Formula, Space group, Case, Theory, Remark, Result
CSi, "P6₃mc, No. 186", "cleavage fracture on (101̄1) planes, Si/C-terminated surface pair of 4H, formed by parting adjacent atomic layers originally 0.48 Å apart", r2SCAN, -, rigid separation energy (at a rigid opening of 1.4 Å) 6.889 J/m²; rigid separation energy (at a rigid opening of 1.9 Å) 7.808 J/m²; rigid separation energy (at a rigid opening of 2.6 Å) 8.127 J/m²; rigid separation energy (at a rigid opening of 3.6 Å) 8.237 J/m²
palladium silicide (Pd₂Si), "P6̄2m, No. 189", "Hᵢ migration, tunneling neglected, along the fastest diffusion direction, which lies in the (001) plane", RPBE + harmonic transition-state theory on rescaled r2SCAN geometries and vibrations, not checked against measurements, log10 of the diffusivity in m²/s (100 °C) -9.2; log10 of the diffusivity in m²/s (400 °C) -8.2; log10 of the diffusivity in m²/s (800 °C) -7.8; activation energy of diffusion (Arrhenius slope at 400 °C) 0.16 eV; log10 of the diffusion prefactor D0 in m²/s (400 °C) -7.0
the gas-phase dissociative ionization e⁻ + ZrCl(OMe) → ZrCl⁺ + OCH3 + 2 e⁻, -, -, r2SCAN-D4//ωB97X-D3(BJ), not checked against measurements; a ground state's spin is unsure, thermochemical threshold energy at 0 K 11.66 eV
"reaction in water in which H₂O₂, acting with the H₃O⁺ cation, oxidizes the Ge–Si bond of GeH₂(SiH₃)-SiH₃ (a molecular model of SiGe)", -, "+3 explicit H2O, [preassociated etchant] = 1 M, one-step oxidation", ωB97M-V/C-PCM//B3LYP-D4, "this method missed its lab check; the change with temperature is unreliable; probably too high, as this functional overestimates saddles with a long O-O bond; ωB97M-V's barriers for Ge and SiGe are far above those from measured etch rates", "log10 of the Eyring rate per bond in s⁻¹ (80 °C, 1 mol/L of preassociated etchant) -9.0"
amorphous In-Ga oxide (In:Ga = 1:5), -, "O atom (bonded to 3 Ga at 1.85 to 2.03 Å), defect-free, quenched sample 1", r2SCAN with semicore states, such values missed their lab check; a learned potential made the glass, quadrupole coupling C_Q of ¹⁷O 3.33 MHz
rocksalt MgO with 4 Mg replaced by Be in a supercell of 16 formula units, -, "constant-strain, single-domain values at 0 K for one stress-free quasirandom P1 structure, pseudocubic axes ordered a ≤ b ≤ c", r2SCAN+rVV10 with PBEsol's Born charges and ε∞, "this method missed its lab check; r2SCAN+rVV10 misses the rise in permittivity seen in real (Be,Mg)O films", mean static permittivity 9.60; static permittivity along a 9.22; static permittivity along b 9.64; static permittivity along c 9.95
the gas-phase reaction Ru(thd)2(CO)2 + H2 → RuH(thd)(CO)2 + Hthd, -, "thd: 2,2,6,6-tetramethyl-3,5-heptanedionato", ωB97M(2)//PBE0-D3(BJ), not checked against measurements; oxidative addition wasn't searched, "activation enthalpy at 298 K (one step, from separated reactants) 165.7 kJ/mol"
SiH(OSiH₃)⁺ formation from gas-phase SiH₂(OSiH₃) (e⁻ + SiH₂(OSiH₃) → SiH(OSiH₃)⁺ + H + 2e⁻), -, -, ωB97M-V//ωB97X-D3(BJ), not checked against measurements, thermochemical threshold energy at 0 K 10.67 eV
Rh(CH₂CHCH₂)₂ adsorbed on Si-terminated MnP-type RhSi(011) (axes b < a < c), -, -, rev-vdW-DF2, this method missed its lab check, "formation energy (against Rh(s), CH4(g) and H2(g)) 4.71 eV"
h-BN, P63/mmc, "C on N's site next to interstitial H, at the measured lattice, charge 0, C3v symmetry, local vibrational mode: the only one, mainly a stretch of C-H", r2SCAN, -, isotope shift of the harmonic wavenumber (D in place of the defect's H) -800.3 cm-1; harmonic H/D wavenumber ratio (D in place of the defect's H) 1.370; isotope shift of the harmonic wavenumber (¹³C in place of ¹²C at the defect's C) -7.3 cm-1
amorphous SiO₂ surface with an OH density of 4.1 nm⁻², -, "reaction O-H* + HfCl4 → O-HfCl3* + HCl at a full inhibitor layer of (dimethylamino)trimethylsilane (bound by SiMe3(NMe2) + H* → SiC3H9* + C2H7N; 2.8 per nm²), less one molecule per cell,, cell footprint 1.45 nm², gas pressure set to 10 Pa", transition-state theory on rev-vdW-DF2//r2SCAN+rVV10, not checked against measurements; one patch of a glass that a learned potential made; the slab has a lower form; with estimated vibrations, Arrhenius activation energy of the reaction from the adsorbed state (250 °C) 0.59 eV; log10 of the rate constant of the reaction from the adsorbed state in s⁻¹ (250 °C) 7.5; log10 of the reverse rate constant in s⁻¹ (250 °C) 10.9; Arrhenius activation energy of desorption of the gaseous product (250 °C) 0.31 eV; log10 of the rate constant of desorption of the gaseous product in s⁻¹ (250 °C) 12.6; log10 of the reaction probability per collision (250 °C) -3.4
CO_ad → Cad + O_ad on the (111) surface of Ni, -, -, harmonic transition-state theory on optB88-vdW//rev-vdW-DF2, the same calculation in rev-vdW-DF2 missed its lab check on barriers, "log10 of the forward rate constant in s⁻¹ (200 °C) -17.5; log10 of the forward rate constant in s⁻¹ (300 °C) -12.4; log10 of the forward rate constant in s⁻¹ (400 °C) -8.7; log10 of the backward rate constant in s⁻¹ (300 °C, per site at unit coverages) -1.0; log10 of the reaction probability per collision from the gas (300 °C) -11.9"
SiH₂Cl₂/GaAs(110) adsorption system with a bare substrate, -, "molecular adsorbate, areal density 0.74 nm⁻²", r2SCAN+rVV10, "at best metastable, as a reacted form is lower in r2SCAN+rVV10", net Bader charge on the adsorbate -0.03 e; vacuum level shift on adsorption -0.14 eV
F at the asymmetric 52.2° grain boundary (3 -4 0)/(2 -11 10) (Σ75) in bcc Mo, -, "lowest arrangement found, 2.69 solute atoms per nm²", r2SCAN + Landauer transport, this method missed its lab check on pure metals' clean boundaries; the solute changed the boundary's structure; a lower structure may exist, specific resistance added to the clean boundary's 0.144 fΩ m²; specific resistance 1.09 fΩ m²; mean electron reflection probability (incident from the (3 -4 0) grain) 56.5 %; mean electron reflection probability (incident from the (2 -11 10) grain) 55.8 %; Landauer conductance per area 0.5160 ×10¹⁵ S/m²
gas-phase reaction Hf(CH3O)(MeCp)2(CH3) + C6H5OH → Hf(OC6H5)(CH3O)(MeCp)(CH3) + MeCpH, -, "second reactant: a molecular model of a phenolic hydroxyl; surface modeled: an oxidised carbon mask, or a resist; MeCpH: 1-methylcyclopentadiene", ωB97M-V//ωB97X-D3(BJ), -, Eckart tunneling factor at the highest transition state (100 °C) 2.9; Eckart tunneling factor at the highest transition state (200 °C) 1.9; Eckart tunneling factor at the highest transition state (300 °C) 1.5; Eckart tunneling factor at the highest transition state (400 °C) 1.4
amorphous 1:1:2 indium-gallium-zinc oxide, -, "O atom (bonded to 1 In, 1 Ga and 2 Zn; 2.72 Å from the defect) at an O vacancy holding one H (charge +1; as H on metal; the missing O was bonded to 1 In and 3 Zn; nearest metals Zn at 1.8 Å, In at 2.1 Å, Zn at 2.3 Å, Zn at 2.5 Å and Zn at 3.6 Å)", HSE06 on r2SCAN geometries, such values missed their lab check; a learned potential made the glass, quadrupole coupling C_Q of ¹⁷O 3.32 MHz
"the aqueous cleavage of the Si-C bond of Si(OH)3-CH=CH2 (a cluster model of a low-k film, as made or after a plasma) by OH⁻", -, "3 further explicit waters, etchant at 1 mol/L, associative path", LC-ωPBE-D3(BJ)/SMD//B3LYP-D4, "this method missed its lab check; the change with temperature is unreliable; B3LYP-D4 and ωB97M-V disagree, so the saddle may be misplaced", "log10 of the Eyring rate per bond in s⁻¹ (80 °C, 1 mol/L of etchant) -6.0"
NiCp2 adsorbed on β-Si3N4(0001) with 6.0 NH2 and 6.0 NH per nm², -, "coverage 0.67 per nm², intact", RPBE-D3//r2SCAN+rVV10, not checked against measurements, adsorption energy (negative if bound) -0.52 eV
solid Ru(C11H16N)2, -, "molecular crystal, space group P21212, 2 formula units per primitive cell, hypothetical packing copied from the Fe analogue", r2SCAN-D4//rev-vdW-DF2, the same calculation in rev-vdW-DF2 missed its lab check on differences between like compounds, static sublimation energy (no vibrations) 116.1 kJ/mol; sublimation enthalpy at 298 K (estimated as the static energy minus 2RT) 111.1 kJ/mol; D4 dispersion part of the static sublimation energy 82.6 kJ/mol
magnesium oxide (MgO), -, "copper atom occupying a magnesium lattice site (Cu_Mg), lowest-energy configuration for each charge state", DD-r2SCAN, not checked against measurements, transition level above valence band (0/-1) 5.35 eV; pressure coefficient of the transition level's height above the valence band (0/-1) 26 meV/GPa; pressure coefficient of the transition level's depth below the conduction band (0/-1) 38 meV/GPa
bare W(110), -, "reaction MoF6 → MoF5* + F* at a full inhibitor layer of butanethiol (bound by BuSH → C4H9* + S* + ½ H2; 2.7 per nm²), 1.48 nm² cell", r2SCAN+rVV10, "not checked against measurements; a higher saddle may lie on the way; an unconfirmed saddle; its electronic state is in doubt; the inhibitors move aside, over an unknown barrier", "transition-state energy (relative to the separated reactants) -2.09 eV; activation barrier (from the adsorbed state) 0.20 eV; shift of the transition-state energy by the inhibitor (inhibited less uninhibited surface, each at its best site) 1.15 eV"
hydrogenated a-C containing 36 atom % H (C₉₆H₅₄ supercell), -, "one NO molecule, bottleneck of one simulation box, all-C ring of size 26, nearest atom of the unperturbed glass 1.38 Å from the center, minimum guest–host separation r(N···H) = 1.56 Å", transition-state theory on r2SCAN+rVV10, not checked against measurements; the glass is a bond-switching model; the search can miss sites where the gas takes an electron or reacts; may hold only below about 10^5 Pa; the barrier is only a lower bound for its path; uncertain by an order of magnitude or more; a real film may be far more permeable, "log10 of the permeability in mol/(m s Pa) (that cell's, dilute gas, 25 °C) -42.0"
porous organosilicate glass (SiCOH) with two methyl groups to three Si (modelled as Si27C18O45H54), -, "one Kr atom, at one cell's lowest site, centred 2.71 Å from the nearest atom of the undisturbed glass, closest contact Kr to H 3.07 Å", r2SCAN on r2SCAN+rVV10 geometries, not checked against measurements; the glass is a bond-switching model, "solution energy (from the free gas, negative if bound) -0.05 eV"
a-InGaO (In:Ga = 2:1), -, "O atom (bonded to 3 In and 1 Ga; 3.75 Å from the defect) at interstitial H (charge +1; as a hydroxyl; nearest metals Ga at 2.4 Å, In at 2.7 Å, Ga at 2.8 Å, Ga at 3.0 Å and In at 3.2 Å)", r2SCAN, such values missed their lab check; a learned potential made the glass, quadrupole coupling C_Q of ¹⁷O 2.36 MHz; field-gradient asymmetry η 0.55